DFT results

Cu2AuBi in F-43m, cubic by r²SCAN => volume 18 Å³/atom
Ge2SiN4 in P2_1/m, monoclinic, ε_[100] = -2%, uniaxial by SevenNet-l3i5 (machine-learned potential) => energy relative to the unstrained cell 2.977 meV/atom, uniaxial stress, positive in tension -3.887 GPa
ZrMoN2 in P-3m1, trigonal by WC => density of states within about 0.2 eV of the Fermi level 0.300 states/eV per atom, mean Fermi velocity 3.691 10⁵ m/s
TiWO5 in Amm2, orthorhombic, (010) in-plane biaxial strain of +2.4%, no out-of-plane cell relaxation by r²SCAN => energy relative to the unstrained cell 23.99 meV/atom, mean in-plane stress, positive in tension 11.64 GPa
CeLaCo2Si2 in P4mm, tetragonal by r²SCAN (remark: doubtful: it includes the strain energy of another functional's geometry) => formation energy -0.6 eV/atom
HfZrSn2Te8, two-dimensional (2D) nanosheet, -1.5% equibiaxial in-plane strain by LDA => work function 5.2 eV
cadmium silicon arsenide in P3m1, trigonal, at 2 GPa by PBE => density of states within about 0.2 eV of the Fermi level 0.355 states/eV per atom, mean Fermi velocity 4.243 10⁵ m/s
ordered Hf0.25Ti0.75Si in Pm, monoclinic, ε_biax = -0.5% in the (001) plane by PBEsol => longest distance from Ti to its first shell of neighbours 2.818 Å, strain normal to the (001) plane 0.444 %